{"formula": "SnPtTe4", "sg": "P2/m", "case": "Sb incorporated on the Sn sublattice, 1 in 4", "xc": "PBE+D3(BJ)", "density of states within about 0.4 eV of the Fermi level [states/eV per atom]": 0.419}
{"formula": "TaSiCSn", "sg": "Pmm2", "case": "Al incorporated on the Ta sublattice, 12.5% Al", "xc": "PBEsol", "density of states within about 0.4 eV of the Fermi level [states/eV per atom]": 0.453}
{"formula": "RuNiSi4", "sg": "P4/mmm", "case": "Ir incorporated on the Ru sublattice, 1 in 4", "xc": "LDA", "density of states within about 0.4 eV of the Fermi level [states/eV per atom]": 0.313}
{"formula": "V12CdHgGe2", "sg": "Fm-3", "xc": "PBEsol", "remark": "doubtful", "density of states within about 0.4 eV of the Fermi level [states/eV per atom]": 1.383}
{"formula": "BaCaAl4Ga4", "sg": "Cmmm", "xc": "PBE", "density of states within about 0.4 eV of the Fermi level [states/eV per atom]": 0.304}
{"formula": "ZrMo3Te8", "sg": "Pm", "xc": "LDA", "density of states within about 0.4 eV of the Fermi level [states/eV per atom]": 0.526}
{"formula": "HfSTe", "sg": "P3m1", "case": "neutral S vacancy, 27-atom cell", "xc": "PBE+D3(BJ)", "remark": "doubtful", "density of states within about 0.4 eV of the Fermi level [states/eV per atom]": 0.362}
{"formula": "Li3Ag3Sn2", "sg": "Pmm2", "case": "neutral Sn vacancy (site 1 of 2), under -1% of biaxial strain in the (001) plane (on the ordered crystal's own axes), 32-atom cell", "xc": "LDA", "density of states within about 0.4 eV of the Fermi level [states/eV per atom]": 0.285}
{"formula": "Ba2NbZrO6", "sg": "P4/mmm", "xc": "PBE", "density of states within about 0.4 eV of the Fermi level [states/eV per atom]": 0.201}
{"formula": "HfSiTe", "sg": "P4/nmm", "xc": "PBE+D3(BJ)", "density of states within about 0.4 eV of the Fermi level [states/eV per atom]": 0.205}
{"formula": "Mo12IrRhNi2", "sg": "Fm-3", "xc": "vdW-DF-cx", "density of states within about 0.4 eV of the Fermi level [states/eV per atom]": 1.111, "energy of mixing from Mo6IrNi and Mo6RhNi in the Pm-3 structure [meV/atom]": -0.717}
{"formula": "CoPtSi2", "sg": "Pmc21", "xc": "PBEsol", "density of states within about 0.4 eV of the Fermi level [states/eV per atom]": 0.268}